Calculated properties

Task: estimate the r²SCAN+U result for tetragonal MnBa2F6 (space group I4/mmm, No. 139).
Answer: net magnetic moment μ 0.00 Bohr magnetons per atom

Q: What does r2SCAN give for monoclinic Pd6ScSb2 (space group C2/m, No. 12)?
A: The stiffness coefficient c46 is 8.8 GPa.

Task: estimate the r2SCAN result for tetragonal Zn4AuNi5 (space group P4/mmm, No. 123).
Answer: product of resistivity and electron mean free path along the least favourable axis 13.8 ×10⁻¹⁶ Ω m²

Task: estimate the r2SCAN result for orthorhombic PtIr5 (space group Cmmm, No. 65).
Answer: average interband dielectric loss factor ε″ over the 800–2500 nm band 77

Task: estimate the HSE06 result for orthorhombic UK2O4 (space group Pbam, No. 55).
Answer: theoretical band-gap energy 3.99 eV

Task: estimate the r2SCAN result for tetragonal Zn4RbAs3 (space group P4/mmm, No. 123).
Answer: magnitude of the Zn quadrupole coupling constant 14.6 MHz and highest zero-field quadrupole resonance frequency of the Zn nuclei 4.13 MHz

Task: estimate the r2SCAN result for tetragonal Ga3MnCa (space group I-4m2, No. 119).
Answer: DOS at the Fermi level 0.28 per eV per atom

Q: What does r2SCAN give for hexagonal SnZrCo2 (space group P63/mmc, No. 194)?
A: The mean Bader charge on cobalt atoms is -0.68 e, the mean Bader charge on zirconium atoms is 1.55 e and the mean Bader charge on tin atoms is -0.18 e.

Q: What does r2SCAN give for rhombohedral Ir7Ca3B2 (space group R-3m, No. 166)?
A: The shortest Ir–B distance is 2.16 Å, the shortest Ir–Ir distance is 2.68 Å and the shortest Ca–Ir distance is 3.11 Å.

Task: estimate the r2SCAN result for hexagonal Al3Pd2RhHf3 (space group P-62m, No. 189).
Answer: intensity reflection coefficient at 450 nm 42 %, intensity reflection coefficient at 550 nm 50 %, intensity reflection coefficient at 633 nm 53 % and intensity reflection coefficient at 650 nm 54 %

Q: What does r²SCAN+U give for AgCu2F6 (space group C2/m)?
A: The shortest Cu–F distance is 1.91 Å and the shortest Ag–F distance is 2.12 Å.

Q: What does r²SCAN+U give for triclinic Na2CuSe2O8 (space group P-1, No. 2)?
A: The mean Bader charge on sodium atoms is 0.91 e, the mean Bader charge on copper atoms is 1.28 e, the mean Bader charge on selenium atoms is 2.96 e and the mean Bader charge on oxygen atoms is -1.13 e.